Calculated properties

crystal	case	method	remark	desorption energy of the etch product [eV]
LaCl3(10-10)	reaction La(NMe3)* + 3 Cl* → La vacancy + LaCl3(NMe3)(g) at a top La atom (originally bonded to 8 Cl), 1.96 nm² cell	HSE06-D3(BJ)//r2SCAN+rVV10	not checked against measurements	4.64
β-ZrF4(100) with one added ZrF4 unit	reaction ZrBr2* + 2 F* → ZrF2Br2(g) at the added Zr atom (originally bonded to 6 F), 1.54 nm² cell	r2SCAN+rVV10	not checked against measurements	1.89
MgF2(110)	reaction Mg(tfac)* + F* → Mg vacancy + MgF(tfac)(g) (tfac = trifluoroacetylacetonate) at a top Mg atom (originally bonded to 5 F), 1.58 nm² cell	RPBE//r2SCAN+rVV10	not checked against measurements	3.27
Ni(111) with an adatom	reaction Ni(PF3)4* → Ni(PF3)4(g) at the added Ni atom (originally bonded to 3 Ni), 1.30 nm² cell	r2SCAN+rVV10	not checked against measurements; a state may be metastable	0.71
SnF4(001)	reaction Sn(CH3CN)2* + 4 F* → Sn vacancy + SnF4(CH3CN)2(g) at a top Sn atom (originally bonded to 6 F), 1.65 nm² surface cell	RPBE//r2SCAN+rVV10	not checked against measurements; a state may be metastable	1.27
fluorinated bixbyite Y2O3(111) with 3.1 F/nm²	reaction Y(OCH3)* + 2 F* → Y vacancy + YF2(OCH3)(g) at a top Y atom (originally bonded to 3 O and 3 F), 1.94 nm² surface cell	HSE06-D3(BJ)//r2SCAN+rVV10	not checked against measurements	8.60
CaF2(111)	reaction CaH2* → Ca vacancy + CaH2(g) at a top Ca atom (originally bonded to 7 F), 1.52 nm² surface cell	ωB97M-V//r2SCAN+rVV10	not checked against measurements	6.15
α-AlF3(01-12) at its sixfold site	reaction Al(NMe2)3* → Al vacancy + Al(NMe2)3(g) at a top Al atom (originally bonded to 6 F), 1.92 nm² cell	r2SCAN+rVV10	not checked against measurements	5.14
CuBr(110)	reaction Cu(TMEDA)* + Br* → Cu vacancy + CuBr(TMEDA)(g) (TMEDA = tetramethylethylenediamine) at a top Cu atom (originally bonded to 3 Br), 1.78 nm² surface cell	r2SCAN+rVV10	not checked against measurements; the whole slab distorted, so it may not be the real surface	1.97
bare α-Al2O3(0001)	reaction AlCl3(PEt3)2* + 3 H* (on O) → Al vacancy holding 3 H + AlCl3(PEt3)2(g) at a top Al atom (originally bonded to 3 O), 1.37 nm² cell	rev-vdW-DF2//r2SCAN+rVV10	not checked against measurements; a state may be metastable; crowded by its periodic images	2.42
fluorinated monoclinic ZrO2(-111) surface at a F coverage of 18.0 nm⁻²	reaction Zr(OH)3* + F* → Zr vacancy + ZrF(OH)3(g) at a top Zr atom (originally bonded to 6 F; already out on the surface, 6.4 Å from its lattice site), for a reconstructed variant of the surface, lateral cell area 1.33 nm²	HSE06-D3(BJ)//r2SCAN+rVV10	not checked against measurements; a state may be metastable; includes a rearrangement of the surface; the surface has many rebuilt forms, and lower ones may exist; the surface is metastable, as it has a lower form	3.36
β-ZrF4(100) with one added ZrF4 unit	reaction Zr(THF)* + 4 F* → ZrF4(THF)(g) at the added Zr atom (originally bonded to 6 F), 1.54 nm² surface cell	HSE06-D3(BJ)//r2SCAN+rVV10	not checked against measurements	2.17